Calculated properties

Task: estimate the PBEsol result for ordered Mg0.5Zn0.5Se (11-20) in R3m, rhombohedral (8.1 Å thick film).
Answer: electron affinity χ 3.6 eV

Task: estimate the PBEsol result for Mg6SiSnGe (1 0 0) in Imm2, orthorhombic (9.2 Å thick film).
Answer: electron affinity χ 3.5 eV

Task: estimate the LDA result for ordered GeS0.5Te0.5 (0 1 0) in Cm, monoclinic (8.1 Å thick film).
Answer: electron affinity χ 4.3 eV

Task: estimate the r2SCAN+D4 result for a thin (110)-oriented layer of AlP (aluminum monophosphide) (roughly 8 angstroms thick).
Answer: electron affinity χ 4.3 eV

Task: estimate the PBEsol result for Bi substituting for S (site 4 of 5) in a sheet of W2MoS5Se (1 in 15) (remark: doubtful).
Answer: electron affinity χ 5.5 eV

Task: estimate the LDA result for SnSi2O6 (0 0 1) in C2/c, monoclinic (10.2 Å thick film).
Answer: electron affinity χ 6.2 eV

Q: What does PBEsol give for a thin (001)-oriented layer of HfO2 (hafnium(IV) oxide) (roughly 8 angstroms thick)?
A: The electron affinity χ is 2.1 eV.

Measurements on InN (P63mc) find an electron affinity of 5.8 eV.
Q: What does HSE06 give for the (110) surface of InN in F-43m (8.8 Å film)?
A: The electron affinity χ is 4.7 eV.

Q: What does HSE06@PBE give for a freestanding sheet of ordered SnSe0.5Te0.5 in P21/m, monoclinic (2-layer slab)?
A: The electron affinity χ is 3.3 eV.

Task: estimate the r2SCAN+SOC result for a thin (10-10)-oriented layer of GeTe (germanium(II) telluride) (roughly 7 angstroms thick).
Answer: electron affinity χ 4.2 eV

Task: estimate the rev-vdW-DF2 result for a sheet of SnSb2S2Te2 in R3m (1 layer) (remark: doubtful).
Answer: electron affinity χ 4.9 eV

Q: What does r2SCAN+rVV10 give for a freestanding sheet of rhombohedral chromic bromide (2-layer slab)?
A: The electron affinity χ is 4.9 eV.

Task: estimate the LDA result for the (1 1 0) face of Na2S (sodium monosulfide) in Fm-3m, cubic (15.8 Å thick film).
Answer: electron affinity χ 2.6 eV

Task: estimate the HSE06 result for the (1 0 0) face of ZrGeO4 (zirconium orthogermanate) in I-4m2, tetragonal (7.6 Å thick film).
Answer: electron affinity χ 3.3 eV

As measured, CdTe (zinc blende, F-43m) has an electron affinity of 4.3 eV.
Q: What does RPBE give for the (1 1 0) face of CdTe (cadmium(II) telluride) (9.3 Å thick film)?
A: The electron affinity χ is 3.8 eV.

Q: What does LDA give for Cd2ZnSeTe2 (0 1 0) in Imm2, orthorhombic (10.9 Å thick film)?
A: The electron affinity χ is 4.3 eV.